Formula & Symmetry & Theory & Elastic modulus C33 [GPa] & Elastic modulus C44 [GPa] & Poisson's ratio (Hill) & Longitudinal wave velocity of the polycrystalline aggregate [km s⁻¹] & Transverse sound velocity vt of the polycrystalline aggregate [km s⁻¹] & θD from the mean sound velocity [K] \\
\hline
PbTa7O9 (lead tantalum oxide) & P4/mmm & DFT (PBEsol) & 378.0 & 81.13 & 0.277 & 5.622 & 3.123 & 445.5 \\